non-crystalline Fe66B24C10 by r2SCAN (remark: a learned potential made the glass) -> density 7.052 g/cm³, mean coordination 11.4, mean bond length 2.383 Å, formation energy 0.0811 eV/atom
S38As31Ge31 glass by r2SCAN with HSE06's shift (remark: a learned potential made the glass) -> refractive index at 1550 nm 3.045
Al2O3-SiO2 glass (molar ratio 42.9:57.1) by r2SCAN with HSE06's shift (remark: a learned potential made the glass) -> computed Tauc gap 6.11 eV, refractive index at 633 nm 1.578
Te58Se22Ge10S10 glass by r2SCAN with HSE06's shift (remark: a learned potential made the glass; this method failed a lab check: Tauc gap, between like materials) -> computed Tauc gap 0.779 eV
Si35Te30Ge28Sb7 glass by r2SCAN+rVV10 (remark: a learned potential made the glass) -> density 4.621 g/cm³, Young's modulus 47.5 GPa, mean coordination 3.34, mean bond length 2.523 Å, formation energy 0.116 eV/atom
ZrO2-TiO2-Ta2O5-SiO2 glass (molar ratio 55.2:23.2:10.5:11) by r2SCAN with HSE06's shift (remark: a learned potential made the glass) -> computed Tauc gap 4.51 eV, refractive index at 633 nm 2.115
Te45.1As27Si18Se9.9 glass by r2SCAN+D3 (remark: a learned potential made the glass) -> computed gap without tail states 1.30 eV
Si0.72B0.11Al0.1La0.07O0.97N0.59 glass by r2SCAN (remark: a learned potential made the glass) -> static dielectric constant 7.24
amorphous Fe69B26Si5 by r2SCAN (remark: a learned potential made the glass) -> density 7.036 g/cm³, mean coordination 12.0, mean bond length 2.428 Å, formation energy -0.0391 eV/atom
Si0.66Zr0.19La0.15O1.15N0.52 glass by r2SCAN+rVV10 (remark: a learned potential made the glass) -> density 3.919 g/cm³, Young's modulus 113 GPa, mean coordination of the cations 4.84, mean bond length 1.981 Å, formation energy -2.58 eV/atom
HfO2-Sc2O3 glass (molar ratio 72.6:27.4) by r2SCAN+rVV10 (remark: a learned potential made the glass) -> density 7.396 g/cm³, Young's modulus 154 GPa, mean coordination of the cations 6.30, mean bond length 2.114 Å, formation energy -3.77 eV/atom
HfO2-Al2O3-ZrO2 glass (molar ratio 63:23.5:13.6) by r2SCAN (remark: a learned potential made the glass) -> static dielectric constant 15.6
C0.63H0.37 glass (mass density 2.080 g cm⁻³) by r2SCAN+rVV10 (remark: a learned potential made the glass) -> Young's modulus 200 GPa, mean coordination 3.42, mean bond length 1.476 Å, formation energy 0.202 eV/atom, pressure 10 GPa
non-crystalline W76Ta24 by r2SCAN (remark: a learned potential made the glass) -> density 17.90 g/cm³, mean coordination 12.9, mean bond length 2.917 Å, formation energy 0.335 eV/atom
SiO2-B2O3-Al2O3-ZnO glass (molar ratio 75.7:14.2:4.1:5.9) by r2SCAN with HSE06's shift (remark: a learned potential made the glass) -> computed Tauc gap 6.88 eV, refractive index at 633 nm 1.479
Te64As36 glass by r2SCAN with HSE06's shift (remark: a learned potential made the glass; this method failed a lab check: Tauc gap, between like materials) -> computed Tauc gap 0.665 eV